First-principles data

Formula  Space group  Case  Functional  Remark  Result
InB₅N₄P₂  P6̄m2  -  rev-vdW-DF2  -  mean density of states in a window of roughly ±0.4 eV centred on EF 0.155 states/eV per atom
Hf₃Ti₂Se₉Te  P3m1  -4.5% [112̄0] uniaxial strain  r2SCAN+D3(BJ)  doubtful: the average over energy may be far from the value at the Fermi level itself, and can even change the other way  mean density of states in a window of roughly ±0.4 eV centred on EF 0.203 states/eV per atom
Mo₃IrPtAl₃  P3  ordering with P3 symmetry, 58% of pairs unlike  r2SCAN  -  mean density of states in a window of roughly ±0.4 eV centred on EF 0.726 states/eV per atom; relative energy E_rel (reference: R3 ordering) -6.792 meV atom⁻¹
Ti₁₀Mn₈FeNi  I4/mmm  -  PBEsol  doubtful  mean density of states in a window of roughly ±0.4 eV centred on EF 1.061 states/eV per atom
TaNbW₂Co₈  P3m1  -  HSE06  -  mean density of states in a window of roughly ±0.4 eV centred on EF 0.692 states/eV per atom
NiPtAg₁₂  P1̄  -  N12  -  mean density of states in a window of roughly ±0.4 eV centred on EF 0.431 states/eV per atom
Eu2AuZn2Sb3  P63/mmc  at 0.5 GPa  HSE06  -  mean density of states in a window of roughly ±0.4 eV centred on EF 0.076 states/eV per atom; spin polarization near the Fermi level 39.14 %; maximum local spin moment 6.712 μB
Au6InGe  Fmmm  -  MGGAC  -  mean density of states in a window of roughly ±0.4 eV centred on EF 0.304 states/eV per atom
MoCrSb₄  Cm  +1.2% (001) biaxial strain  HISS  -  mean density of states in a window of roughly ±0.4 eV centred on EF 0.284 states/eV per atom; maximum local spin moment 3.719 μB
TaSn₃Te₈  P3̄m1  -  r2SCAN+rVV10  -  mean density of states in a window of roughly ±0.4 eV centred on EF 0.458 states/eV per atom
Ir₃Co  Imm2  ↑↑↓  PBEsol  -  mean density of states in a window of roughly ±0.4 eV centred on EF 1.314 states/eV per atom; spin polarization near the Fermi level -0.34 %; maximum local spin moment 1.517 μB; energy referenced to the solution from a parallel initial spin alignment 56.37 meV per Co atom
Ir₂CoPdSi₂  P3m1  -  PBEsol  -  mean density of states in a window of roughly ±0.4 eV centred on EF 0.648 states/eV per atom; spin polarization near the Fermi level -25.08 %; maximum local spin moment 1.082 μB